First-principles data

Within SevenNet-0 (machine-learned potential), In₃ScO₆ (R3) is found to have an incompressibility of 156 GPa.

MgLa₆Si (P4/mmm) was studied in PET-OMAD-S (machine-learned potential), where its incompressibility equals 38 GPa.